Simulation summary

At the HSE06 level, Ni4Pd (No. 71) shows a calculated band gap of 0.00 eV. At the HSE06 level, Pt(NO3)2 (platinous nitrate) (No. 14) shows a calculated band gap of 3.59 eV. At the HSE06 level, BaCm(CO3)2F (No. 166) shows a calculated band gap of 6.19 eV. According to r²SCAN+rVV10, Sc4PBr5 (No. 12) has a calculated band gap of 0.00 eV. At the HSE06 level, Ag3ClF3 (P-1) shows a calculated band gap of 1.15 eV. According to HSE06, TlPr(SeO4)2 (R-3) (remark: 4f levels left out) has a calculated band gap of 5.73 eV. At the r2SCAN level, Na3UNp2S6 (No. 12) shows a calculated band gap of 0.40 eV. According to HSE06, YbMnF7 (No. 4) has a calculated band gap of 4.71 eV. At the HSE06 level, Li3LuP2 (No. 164) shows a calculated band gap of 0.80 eV. At the HSE06 level, Hg3ZrSe2Br6 (P21/c) shows a calculated band gap of 3.04 eV. According to r2SCAN, MnAu3 (No. 123) has a calculated band gap of 0.00 eV. According to HSE06, Rb2KCd2Cl7 (I4/mmm) has a calculated band gap of 3.92 eV.